Simulation summary

Formula  System  Functional  Remark  kB T² d ln k/dT for the reaction from the adsorbed state at 250 °C [eV]  log10 of the forward rate constant from the adsorbed state (s⁻¹) at 250 °C  log10(k_rev/s⁻¹) at 250 °C  log10 of the reactive sticking coefficient at 250 °C
methylated amorphous SiO2 (a model of SiOCH), with 2.8 Si-CH3 and 1.4 OH per nm²  reaction O-H* + SiH2I2 → O-SiH2I* + HI, 1.45 nm² cell, gas at 10 Pa  transition-state theory on optB88-vdW//r2SCAN+rVV10  r2SCAN+rVV10 missed its lab check on sticking probabilities; one patch of a glass that a learned potential made; the slab may have a lower form  0.93  2.2  0.2  -8.3